Simulation summary

solution-phase equilibrium [CeF4(H2O)3]⁻ ⇌ [CeF4(OH)(H2O)]²⁻ + H2O + H⁺ in water by ωB97M-V/SMD//B3LYP-D4 with no outer waters and a literature proton hydration energy (remark: this method missed its lab check; the method's mean absolute error on like measurements is 4.1 log units) → pKa (25 °C) 13.1, standard Gibbs energy of reaction (Δ_rG°) at 25 °C 74.9 kJ/mol
formation of [Zr(C2H4NO2)(OH)2(H2O)3]⁺(aq) from [Zr(C2H5NO2)(OH)2(H2O)4]²⁺(aq) with release of H⁺ and H2O into solution, ligand, in any protonation state: glycinate by PBE0-D3(BJ)/SMD//B3LYP-D4 with 12 explicit outer waters (remark: the same calculation in ωB97M-V/SMD missed its lab check; the method's mean absolute error on like measurements is 2.2 log units) → pKa (25 °C) -4.8
aqueous equilibrium [Fe(C4H4O6)(H2O)3] + 2 H2O ⇌ [Fe(C4H4O6)(OH)(H2O)4]⁻ + H⁺, ligand, in any protonation state: L-tartrate by ωB97M-V/SMD//B3LYP-D4 with 12 explicit outer waters (remark: this method missed its lab check; the method's mean absolute error on like measurements is 1.6 log units) → pKa (25 °C) 9.8, standard Gibbs energy of reaction (Δ_rG°) at 25 °C 56.0 kJ/mol
[Mn(SO4)(H2O)5] = [Mn(SO4)(OH)(H2O)4]⁻ + H⁺ in aqueous solution, ligand, in any protonation state: sulfate by PBE0-D3(BJ)/SMD//B3LYP-D4 with no outer waters and a literature proton hydration energy (remark: the same calculation in ωB97M-V/SMD missed its lab check; the method's mean absolute error on like measurements is 4.1 log units) → pKa (25 °C) 14.7
the aqueous equilibrium [La(C6H5O7)(H2O)6] ⇌ [La(C6H5O7)(OH)(H2O)5]⁻ + H⁺, ligand, in any protonation state: citrate by LC-ωPBE-D3(BJ)/SMD//B3LYP-D4 with no outer waters and a literature proton hydration energy (remark: the same calculation in ωB97M-V/SMD missed its lab check; the method's mean absolute error on like measurements is 4.1 log units) → pKa (25 °C) 15.1
aqueous reaction [Pb(C6H5N3)(H2O)4]2+ + H2O ⇄ [Pb(C6H4N3)(H2O)5]+ + H+, ligand, in any protonation state: benzotriazole by ωB97M-V/SMD//B3LYP-D4 with no outer waters and a literature proton hydration energy (remark: this method missed its lab check; the method's mean absolute error on like measurements is 4.1 log units) → pKa (25 °C) 4.5, standard Gibbs energy of reaction (Δ_rG°) at 25 °C 25.4 kJ/mol
the aqueous equilibrium [Ca(HSO4)(H2O)7]⁺ ⇌ [Ca(SO4)(H2O)7] + H⁺, ligand, in any protonation state: sulfate by r²SCAN-D4/SMD//B3LYP-D4 with 12 explicit outer waters (remark: the same calculation in ωB97M-V/SMD missed its lab check; the method's mean absolute error on like measurements is 2.6 log units) → pKa (25 °C) -0.5
formation of [Hf(C6H4O2)(OH)(H2O)4]⁺(aq) from [Hf(C6H4O2)(H2O)6]²⁺(aq) with release of H⁺ and H2O into solution, ligand, in any protonation state: catecholate by ωB97M-V/SMD//B3LYP-D4 with 12 explicit outer waters (remark: this method missed its lab check; the method's mean absolute error on like measurements is 1.6 log units) → pKa (25 °C) 2.3, standard Gibbs energy of reaction (Δ_rG°) at 25 °C 13.0 kJ/mol
ionization equilibrium [VOF(H2O)4]⁺ ⇌ H⁺ + [VOF(OH)(H2O)3] in aqueous media by PBE0-D3(BJ)/SMD//B3LYP-D4 with 12 explicit outer waters (remark: the same calculation in ωB97M-V/SMD missed its lab check; the method's mean absolute error on like measurements is 2.2 log units; a structure keeps a stray imaginary mode) → pKa (25 °C) 5.1
aqueous deprotonation with ligand loss [La(C2O4)(H2O)7]⁺ → [La(C2O4)(OH)(H2O)5] + H2O + H⁺, ligand, in any protonation state: oxalate by LC-ωPBE-D3(BJ)/SMD//B3LYP-D4 with no outer waters and a literature proton hydration energy (remark: the same calculation in ωB97M-V/SMD missed its lab check; the method's mean absolute error on like measurements is 4.1 log units) → pKa (25 °C) 14.8
the aqueous equilibrium [Ru(SO4)(H2O)5] ⇌ [Ru(SO4)(OH)(H2O)4]⁻ + H⁺, ligand, in any protonation state: sulfate by r²SCAN-D4/SMD//B3LYP-D4 with 12 explicit outer waters (remark: the same calculation in ωB97M-V/SMD missed its lab check; the method's mean absolute error on like measurements is 2.6 log units) → pKa (25 °C) 6.3
the aqueous equilibrium [Cd(C2H7O7P2)(H2O)4]⁺ ⇌ [Cd(C2H6O7P2)(H2O)4] + H⁺, ligand, in any protonation state: 1-hydroxyethane-1,1-diphosphonate by r²SCAN-D4/SMD//B3LYP-D4 with no outer waters and a literature proton hydration energy (remark: the same calculation in ωB97M-V/SMD missed its lab check; the method's mean absolute error on like measurements is 4.0 log units) → pKa (25 °C) -3.7
the aqueous equilibrium [Y(SO4)(H2O)7]⁺ ⇌ [Y(SO4)(OH)(H2O)6] + H⁺, ligand, in any protonation state: sulfate by PBE0-D3(BJ)/SMD//B3LYP-D4 with no outer waters and a literature proton hydration energy (remark: the same calculation in ωB97M-V/SMD missed its lab check; the method's mean absolute error on like measurements is 4.1 log units) → pKa (25 °C) 10.8
[Co(C3H4N2)2(H2O)4]²⁺(aq) ⇌ [Co(C3H4N2)2(OH)(H2O)3]⁺(aq) + H⁺(aq), ligand, in any protonation state: pyrazole by r²SCAN-D4/SMD//B3LYP-D4 with no outer waters and a literature proton hydration energy (remark: the same calculation in ωB97M-V/SMD missed its lab check; the method's mean absolute error on like measurements is 4.0 log units) → pKa (25 °C) 9.5
[Cu(C2H3N3)2(H2O)3]²⁺(aq) ⇌ [Cu(C2H2N3)(C2H3N3)(H2O)3]⁺(aq) + H⁺(aq), ligand, in any protonation state: 1,2,4-triazole by LC-ωPBE-D3(BJ)/SMD//B3LYP-D4 with no outer waters and a literature proton hydration energy (remark: the same calculation in ωB97M-V/SMD missed its lab check; the method's mean absolute error on like measurements is 4.1 log units) → pKa (25 °C) 5.6
the aqueous equilibrium [Cd(C6H5O2)(H2O)4]⁺ ⇌ [Cd(C6H4O2)(H2O)3] + H2O + H⁺, ligand, in any protonation state: catecholate by DLPNO-CCSD(T)/CBS//B3LYP-D4 plus ωB97M-V/SMD solvation with no outer waters and a literature proton hydration energy (remark: the same calculation in ωB97M-V/SMD missed its lab check; the method's mean absolute error on like measurements is 4.4 log units) → pKa (25 °C) 8.2
the aqueous equilibrium [Ba(H2PO4)(H2O)7]⁺ ⇌ [Ba(HPO4)(H2O)7] + H⁺, ligand, in any protonation state: phosphate by PBE0-D3(BJ)/SMD//B3LYP-D4 with 12 explicit outer waters (remark: the same calculation in ωB97M-V/SMD missed its lab check; the method's mean absolute error on like measurements is 2.2 log units) → pKa (25 °C) 3.9
[Y(C2H3O2)(H2O)6]²⁺(aq) ⇌ [Y(C2H3O2)(OH)(H2O)5]⁺(aq) + H⁺(aq), ligand, in any protonation state: acetate by LC-ωPBE-D3(BJ)/SMD//B3LYP-D4 with no outer waters and a literature proton hydration energy (remark: the same calculation in ωB97M-V/SMD missed its lab check; the method's mean absolute error on like measurements is 4.1 log units) → pKa (25 °C) 10.1
[Fe(C10H13N2O8)(H2O)] = [Fe(C10H12N2O8)(H2O)]⁻ + H⁺ in aqueous solution, ligand, in any protonation state: ethylenediaminetetraacetate by ωB97M-V/SMD//B3LYP-D4 with no outer waters and a literature proton hydration energy (remark: this method missed its lab check; the method's mean absolute error on like measurements is 4.1 log units) → pKa (25 °C) -4.2, standard Gibbs energy of reaction (Δ_rG°) at 25 °C -24.1 kJ/mol
[Pt(NH2OH)(H2O)3]²⁺(aq) ⇌ [Pt(NH2OH)(OH)(H2O)2]⁺(aq) + H⁺(aq), ligand, in any protonation state: hydroxylamine by ωB97M-V/SMD//B3LYP-D4 with no outer waters and a literature proton hydration energy (remark: this method missed its lab check; the method's mean absolute error on like measurements is 4.1 log units) → pKa (25 °C) -3.7, standard Gibbs energy of reaction (Δ_rG°) at 25 °C -20.9 kJ/mol
[La(C3H3O4)(H2O)8]²⁺(aq) ⇌ [La(C3H2O4)(H2O)8]⁺(aq) + H⁺(aq), ligand, in any protonation state: malonate by ωB97M-V/C-PCM//B3LYP-D4 with no outer waters and a literature proton hydration energy (remark: the same calculation in ωB97M-V/SMD missed its lab check) → pKa (25 °C) 3.0
aqueous deprotonation with ligand loss [Sc(C2H6O7P2)(H2O)5]⁺ → [Sc(C2H5O7P2)(H2O)4] + H2O + H⁺, ligand, in any protonation state: 1-hydroxyethane-1,1-diphosphonate by LC-ωPBE-D3(BJ)/SMD//B3LYP-D4 with no outer waters and a literature proton hydration energy (remark: the same calculation in ωB97M-V/SMD missed its lab check; the method's mean absolute error on like measurements is 4.1 log units) → pKa (25 °C) 1.3
aqueous equilibrium [Co(C10H12N2O8)(H2O)]²⁻ ⇌ [Co(C10H12N2O8)(OH)]³⁻ + H⁺, ligand, in any protonation state: ethylenediaminetetraacetate by r²SCAN-D4/SMD//B3LYP-D4 with 12 explicit outer waters (remark: the same calculation in ωB97M-V/SMD missed its lab check; the method's mean absolute error on like measurements is 2.6 log units) → pKa (25 °C) 12.8
[Ce(C2O4)(H2O)6]²⁺(aq) ⇌ [Ce(C2O4)(OH)(H2O)5]⁺(aq) + H⁺(aq), ligand, in any protonation state: oxalate by PBE0-D3(BJ)/SMD//B3LYP-D4 with no outer waters and a literature proton hydration energy (remark: the same calculation in ωB97M-V/SMD missed its lab check; the method's mean absolute error on like measurements is 4.1 log units) → pKa (25 °C) -1.2
acid dissociation [WO2(C2HO4)(C2H2O4)(OH)(H2O)] ⇌ [WO2(C2HO4)(C2O4)(H2O)]⁻ + H2O + H⁺ in aqueous solution, ligand, in any protonation state: oxalate by ωB97M-V/C-PCM//B3LYP-D4 with no outer waters and a literature proton hydration energy (remark: the same calculation in ωB97M-V/SMD missed its lab check) → pKa (25 °C) -12.7
[Hf(H3SiO4)2(OH)2(H2O)2] = [Hf(H3SiO4)2(OH)3(H2O)]⁻ + H⁺ in aqueous solution, ligand, in any protonation state: silicate by LC-ωPBE-D3(BJ)/SMD//B3LYP-D4 with no outer waters and a literature proton hydration energy (remark: the same calculation in ωB97M-V/SMD missed its lab check; the method's mean absolute error on like measurements is 4.1 log units) → pKa (25 °C) 8.2